transition-state theory on rev-vdW-DF2//r²SCAN+rVV10 predicts that the reaction N-H* + Mo(NtBu)2(NMe2)2 → N-Mo(NtBu)2(NMe2)* + HNMe2 (Mo(NtBu)2(NMe2)2 = bis(tert-butylimido)bis(dimethylamido)molybdenum) at a full inhibitor layer of acetic acid (bound by AcOH + NH2* → C2H3O2* + NH3; 4.3 per nm²) on amorphous Si3N4 with surface densities of 4.3 NH2 and 4.3 NH per nm² (1.16 nm² surface unit cell, gas-phase pressure of 10 Pa) (remark: not checked against measurements; an unconfirmed saddle; crowded by its periodic images; its edge-sharing tetrahedra may be unusually reactive; one patch of a glass that a learned potential made; the slab has a lower form; with estimated vibrations) has an Arrhenius activation energy of the reaction from the adsorbed state at 250 °C of 2.28 eV and a decadic logarithm of the rate coefficient in s⁻¹ for reaction out of the adsorbed state at 250 °C of -11.3. transition-state theory on r²SCAN+rVV10 predicts that the reaction OH* + AcOH → OAc* + H2O (AcOH = acetic acid) on non-crystalline SiO2 with 4.1 surface OH groups per square nanometer (1.45 nm² surface unit cell, gas-phase pressure of 10 Pa) (remark: this method missed its lab check on sticking probabilities; one patch of a glass that a learned potential made; the slab has a lower form) has an Arrhenius activation energy of the reaction from the adsorbed state at 250 °C of 0.99 eV, a log10 of the forward prefactor in s⁻¹ at 250 °C, with the adsorbed state as the initial state of 12.2, a decadic logarithm of the rate coefficient in s⁻¹ for reaction out of the adsorbed state at 250 °C of 2.7, a base-10 logarithm of the reverse rate coefficient in s⁻¹ at 250 °C of 6.8 and a log10 of the reactive uptake coefficient at 250 °C of -5.5.